First-principles data

r2SCAN+U+rVV10 gives Al2CrTe4 [P-3m1] (remark: the magnetic order is undecided) a magnetic moment per atom of 0.00 μ_B/atom.

DFT (r2SCAN) predicts that V6N5 [Cmmm] (remark: the magnetic order is undecided) has a magnetic moment per atom of 0.08 μ_B/atom.

DFT (r2SCAN) predicts that lithium metaaluminate [I-42d] has a magnetic moment per atom of 0.00 μ_B/atom.

DFT (r2SCAN) predicts that W8CuSi15 [P4mm] has a magnetic moment per atom of 0.00 μ_B/atom.

r2SCAN+U gives LiMg14Ni4MoO20 [P21/m] a magnetic moment per atom of 0.00 μ_B/atom.

DFT (r2SCAN) gives potassium hexafluorocuprate(III) [Ia-3] (remark: the magnetic order is undecided) a magnetic moment per atom of 0.20 μ_B/atom.

r2SCAN+U+rVV10 predicts that Cu2(HCO3)(NO3)3 [P21] has a magnetic moment per atom of 0.00 μ_B/atom.

DFT (r2SCAN) predicts that Tc6CoIr3 [P21/m] has a magnetic moment per atom of 0.00 μ_B/atom.

r2SCAN+U+rVV10 predicts that Tl23Cu8MoBr48 [P-1] (remark: the magnetic order is undecided) has a magnetic moment per atom of 0.04 μ_B/atom.

DFT (r2SCAN) predicts that Ca4Ir2HgGe [I4/mcm] has a magnetic moment per atom of 0.00 μ_B/atom.

r2SCANh gives Be7H4Te5 [P1] a magnetic moment per atom of 0.00 μ_B/atom.

r2SCAN+rVV10 predicts that Ca2SiS4 [Pnma] has a magnetic moment per atom of 0.00 μ_B/atom.

DFT (PBEsol) gives Ti16Ru15Sb [Fm-3m] a magnetic moment per atom of 0.00 μ_B/atom.

DFT (r2SCAN) gives Na2CrGe8Te11 [P1] a magnetic moment per atom of 0.10 μ_B/atom.

vdW-DF3-opt2 gives barium zirconium selenide [Pnma] a magnetic moment per atom of 0.00 μ_B/atom.

HSEsol gives zinc tetracyanonickelate(II) [P42/mcm] a magnetic moment per atom of 0.00 μ_B/atom.

r2SCAN+rVV10 gives ordered Mg0.8Zn0.2S [I4/m] a magnetic moment per atom of 0.00 μ_B/atom.

r2SCANh predicts that NiIn14Ge6S28 [P-1] (remark: the magnetic order is undecided) has a magnetic moment per atom of 0.04 μ_B/atom.

r2SCAN+rVV10 predicts that Sc5Te4Se4 [R3m] has a magnetic moment per atom of 0.00 μ_B/atom.

hybrid DFT (HSE06) gives ordered In0.8Al0.2As [R3m] a magnetic moment per atom of 0.00 μ_B/atom.

DFT (r2SCAN) predicts that Li2Nb3O6 [P-31m] has a magnetic moment per atom of 0.00 μ_B/atom.

DFT (r2SCAN) predicts that Li2ZrN2 [P63mc] has a magnetic moment per atom of 0.00 μ_B/atom.

r2SCANh predicts that Zn2ScTi2TaO10 [Pbcm] has a magnetic moment per atom of 0.00 μ_B/atom.

DFT (r2SCAN) gives BeTiN2 [Pna21] a magnetic moment per atom of 0.00 μ_B/atom.

DFT (r2SCAN) gives ReCoOs2 [Pmmn] a magnetic moment per atom of 0.00 μ_B/atom.

DFT (LDA) gives ScZr5Cu2Ga2Si7S2 [Pmmn] a magnetic moment per atom of 0.00 μ_B/atom.

DFT (r2SCAN) predicts that CaAuSb [F-43m] has a magnetic moment per atom of 0.00 μ_B/atom.

hybrid DFT (HSE06) gives CaTi2O5 [Pmmn] a magnetic moment per atom of 0.00 μ_B/atom.

r2SCAN+rVV10 predicts that Cs2Pd3RhTe6 [R-3m] has a magnetic moment per atom of 0.00 μ_B/atom.

DFT (r2SCAN) predicts that Mo3N4 [P63/m] has a magnetic moment per atom of 0.00 μ_B/atom.

r2SCAN+rVV10 predicts that LiNiSn [P63/mmc] has a magnetic moment per atom of 0.00 μ_B/atom.

DFT (r2SCAN) predicts that BaPbBiSbO6 [P21] has a magnetic moment per atom of 0.00 μ_B/atom.